First-principles data

1. β-Si3N4(0001) (6.0 NH2/nm², 6.0 NH/nm²), Cl atom (in Cl2H2HfN; bonded to Hf; accepting an H bond from N; one of 2 alike) of the adsorbed product of the step N-HfCl3* + NH3 → N-HfCl2(NH2)* + HCl (earlier: HfCl4 binds at N-H and loses Cl as HCl), coverage 0.67 per nm²: HSE06 ΔSCF on r²SCAN+rVV10 geometries (remark: not checked against measurements; the product may have lower forms) chemical shift ΔEb of the chlorine 2p3/2 binding energy relative to chlorine bonded to hafnium in HfCl4 vapour -4.61 eV
2. Si(100)-(2×1), with one F on each dimer atom, etch step (*Si)SiF3 + F(g) → *Si• + SiF4(g) (F• breaking the last Si-Si back bond; once the site has reacted with 2 F2), 1.18 nm² cell: HSE06-D3(BJ)//r²SCAN+rVV10 with a ωB97M-V cluster correction (remark: r2SCAN+rVV10 missed its lab check on barriers; its electronic state is in doubt; no saddle was found; semilocal DFT tends to lower or remove radicals' barriers) Ea,overall (largest rise from any state to a later one, incl. desorption) 0.38 eV
3. bare Ge(001)-2×1 surface, reaction AsH3(g) → AsH2* + H* (dissociative adsorption) at the two atoms of one dimer (bare Ge and bare Ge), 2.56 nm² cell: HSE06-D3(BJ)//r²SCAN+rVV10 (remark: r2SCAN+rVV10 missed its lab check on barriers) barrier height referenced to the adsorbed state 0.80 eV, transition-state energy relative to the separated reactants -0.17 eV, energy barrier of the reverse step 1.67 eV
4. 4H-silicon carbide, V_C-B_Si associate, in its lowest form at each charge: hybrid DFT (HSE06) (remark: its two charges lie on unlike sites or axes; not checked against measurements) (0/+1) donor level above the valence band 2.18 eV, rate of change with pressure of ET − EV for the (+1/0) level 1 meV/GPa, rate of change with pressure of EC − ET for the (+1/0) level 2 meV/GPa
5. cubic metallic rhodium (Rh) (space group Fm-3m), freestanding [100]-oriented nanowire, 0.43 nm in diameter,, 4 atoms per repeat, 300 K, current along the wire: RPBE on rescaled r²SCAN geometries (remark: not checked against measurements) ballistic conductance at E − EF = -0.2 eV 3.68 G₀, ballistic conductance at E − EF = -0.1 eV 3.23 G₀, ballistic conductance at E − EF = +0.1 eV 3.70 G₀, ballistic conductance at E − EF = +0.2 eV 2.74 G₀
6. added aluminum atom in amorphous silicon oxycarbide with 9% C and no H, charge +1, mean over cells' lowest sites: DFT (r2SCAN) (remark: this method missed its lab check; the glass is a bond-switching model) distance from Al to its nearest neighbor 1.83 Å
7. CH3Cl* ⟶ CH3* + Cl* at the Si-terminated (011) facet of IrSi (lattice constants b < a < c): harmonic transition-state theory on r²SCAN+rVV10//rev-vdW-DF2 (remark: the same calculation in rev-vdW-DF2 missed its lab check on barriers) log10 of the rate constant of the forward reaction in s⁻¹ at 200 °C 5.1, log10 of the rate constant of the forward reaction in s⁻¹ at 300 °C 6.3, log10 of the rate constant of the forward reaction in s⁻¹ at 400 °C 7.3, log₁₀(k_−1/s⁻¹), reverse step, per site with θ = 1 for each reacting adsorbate, T = 300 °C -12.9, log10 of the reactive sticking coefficient at 300 °C -3.6
8. an isolated pair of neutral Be and Ta atoms, lowest electronic state found, relative to the separate atoms: scalar-relativistic CCSD(T) (remark: not checked against measurements; lacks spin-orbit coupling, which matters here) two-body interaction energy at 0.7 Å separation 157.6 eV, two-body interaction energy at 0.8 Å separation 96.21 eV, two-body interaction energy at 0.9 Å separation 59.18 eV, two-body interaction energy at 1 Å separation 36.77 eV, two-body interaction energy at 1.1 Å separation 23.35 eV, two-body interaction energy at 1.2 Å separation 15.34 eV
9. interstitial indium impurity in amorphous hydrogenated silicon-rich nitride (SiN:H, 13% H), Fermi level at mid-gap: HSE06 on r²SCAN geometries (remark: not checked against measurements; the glass is a bond-switching model) stable charge state q 1 e
10. amorphous In-Ga-Zn oxide (In:Ga:Zn = 4:2:3), In atom (bonded to 5 O; 3.51 Å from the defect) at an O vacancy holding one H (charge +1; as H on metal; the missing O was bonded to 2 In and 1 Zn; nearest metals In at 2.0 Å, Zn at 2.1 Å, In at 2.1 Å, Ga at 3.5 Å and In at 3.5 Å): DFT (r2SCAN) (remark: such values missed their lab check, which had only other elements; a learned potential made the glass) ¹¹⁵In quadrupolar coupling constant C_Q 279 MHz, quadrupolar asymmetry parameter ηQ 0.67
11. gas-phase reaction Fe(CO)4(NCMe) → Fe(CO)3(NCMe) + CO, NCMe: acetonitrile: PBE0-D3(BJ) (remark: this method missed its lab check; a ground state's spin is unsure) BDE at 298 K 114.1 kJ mol⁻¹, entropy change of the reaction at 298 K and 1 bar 192 J/(mol K)
12. amorphous SiO2 with 2.1 OSiMe3 and 2.1 OH per nm², surface O atom (bonded to H and Si; donating an H bond to O; 3.2 Å below the surface's top heavy atom; one of 2 alike): r²SCAN+rVV10 (remark: one small patch, and a learned potential made the glass; the surface is metastable, as it has a lower form) bond length d(O-H) 0.97 Å, bond length d(O-Si) 1.60 Å, r(H···O) as hydrogen-bond donor 1.70 Å
13. gaseous InCl2(NEt2)⁺, doublet, cation of: dichloro(diethylamido)indium: ωB97X-D3(BJ) (remark: the ion is at best metastable) In–Cl distance (center to ligand) 2.253 Å, interatomic distance d(In-N) 2.162 Å, angle subtended at In by two Cl atoms 139 deg, Cl-In-N bond angle (min.) 110 deg, largest chlorine–indium–nitrogen bond angle 111 deg
14. 5-layer stack of BN in Ab Bc Ab Ba Ac stacking, sites lettered from the bottom, anions in capitals: r²SCAN+rVV10 a (fixed at the monolayer value) 2.498 Å
15. underdense amorphous InGaZnO4 of density 5.53 g/cm³, Ga atom (neighbours O at 1.81, 1.82 and 1.83 Å; H at 1.73 Å; nearest metal Zn at 3.15 Å; 1.73 Å from the defect) at an O vacancy holding two H (charge +1; as two H on metals; the missing O was bonded to 1 Ga and 2 Zn; nearest metals Zn at 1.8 Å, Ga at 2.2 Å, Zn at 2.5 Å, Zn at 3.3 Å and Ga at 3.7 Å): LAK on r²SCAN geometries (remark: a learned potential made the glass; the structure isn't a minimum in HSE06; the isotropic part lacks core polarization; this form is never the stable one in HSE06) Fermi contact term of the ⁶⁹Ga nucleus -51.2 MHz, ⁶⁹Ga principal hyperfine coupling (smallest in magnitude) -26.3 MHz, intermediate-magnitude principal value of the ⁶⁹Ga hyperfine tensor -62.9 MHz, principal ⁶⁹Ga hyperfine coupling constant of largest magnitude -64.4 MHz
16. wurtzite zinc(II) oxide (space group P6_3mc), Ru_Zn defect, charge +3, spin 1/2, about Cs symmetry, nucleus: O with 1 Ru at 1.77 Å and 2 Zn at 2.17 Å, 1.77 Å from the atom with the most spin: hybrid DFT (HSE06) ¹⁷O principal hyperfine coupling constant (smallest in magnitude) 13.3 MHz, intermediate-magnitude principal value of the ¹⁷O hyperfine tensor 16.3 MHz, ¹⁷O A-tensor eigenvalue of largest magnitude -68.4 MHz, core spin-polarisation contribution to A_iso(¹⁷O) 21.6 MHz
17. gas-phase oxidative addition MoCp(CO)(NO) + CH3OH → MoH(CH3O)Cp(CO)(NO): transition-state theory with Eckart tunneling on PW6B95-D3(BJ)//ωB97X-D3(BJ) (ωB97X-V for some structures) (remark: the same calculation in ωB97M-V missed its lab check on rates; may be far slower at low pressure) log₁₀[k∞(100 °C)/(cm³ molec⁻¹ s⁻¹)] -15.1, log₁₀[k∞(200 °C)/(cm³ molec⁻¹ s⁻¹)] -15.1, log₁₀[k∞(300 °C)/(cm³ molec⁻¹ s⁻¹)] -15.0, log₁₀[k∞(400 °C)/(cm³ molec⁻¹ s⁻¹)] -14.9
18. polar orthorhombic (Pca21) Hf0.5Zr0.5O2 with Ga on 6.25% of the cation sites and compensating vacancies on 1.56% of the O sites, (111) film at -1% biaxial strain, one quasi-random Hf15Zr15Ga2O63 cell: r²SCAN+rVV10 mass per unit volume 8.170 g/cm³, ω_eff of the polar phonons 289 cm⁻¹
19. an SnS-type monolayer of SnSe, at +4% strain along the armchair axis with the other axis held, in a form with the polar displacement turned along the zigzag axis, on the polar form's lattice: DFT (PBEsol) (remark: not checked against measurements) total energy with respect to the polar structure 15.62 meV per 4-atom cell
20. gas-phase reaction Si2H6 + NH3 → SiH3(NH2) + SiH4: ωB97M-V//PBE0-D3(BJ) (remark: not checked against measurements; the barrier from the reactants' complex may be much higher) ΔH‡ (298 K), one step, relative to separated reactants 156.2 kJ mol⁻¹, activation Gibbs energy ΔG‡ at 298 K and 1 bar for a single step, with separated reactants as the zero of energy 194 kJ mol⁻¹, activation Gibbs energy ΔG‡ at 500 K and 1 bar for a single step, with separated reactants as the zero of energy 220 kJ mol⁻¹, activation Gibbs energy ΔG‡ at 700 K and 1 bar for a single step, with separated reactants as the zero of energy 247 kJ mol⁻¹
21. gaseous Ru(OMe)2, name: dimethoxoruthenium: binary-encounter-Bethe (BEB) theory on Hartree-Fock orbitals with an ωB97M-V threshold (remark: not checked against measurements; Hartree-Fock's electronic state may differ from DFT's) total electron ionization cross section at 70 eV 13.4 Å², total electron ionization cross section at 100 eV 13.4 Å², total electron ionization cross section at 200 eV 11.2 Å², total electron ionization cross section at 500 eV 6.86 Å², total electron ionization cross section at 1000 eV 4.23 Å²
22. NCCN/Mo(321) adsorption system: rev-vdW-DF2 (remark: this method missed its lab check) formation energy relative to NH3(g), CH4(g) and H2(g) 2.03 eV
23. clean RuAl(110) slab, surface Ru atom (bonded to 6 Al and 4 Ru, and to I of the adsorbate; 0.1 Å above the adsorbate-free surface's top heavy atom; one of 2 alike) beside reacted HI (split into I (on Ru) and H (on Ru)), coverage 1.00 per nm²: r²SCAN ΔSCF on r²SCAN+rVV10 geometries (remark: its lab check passed, but had no case like this; its calibration, in a metal, may not carry over; other products may be lower) Fermi-referenced Ru 3d5/2 XPS binding energy calibrated to a single measured peak 278.70 eV
24. hydroxylated monoclinic ZrO2(-111), with 4.5 bridging OH per nm², reaction Si(nPr)(OMe)3 → Si(nPr)(OMe)2* + OMe* (Si(nPr)(OMe)3 = trimethoxy(propyl)silane), 1.33 nm² cell: rev-vdW-DF2//r²SCAN+rVV10 (remark: not checked against measurements) ΔE_rxn (separated reactants → adsorbed products) -1.50 eV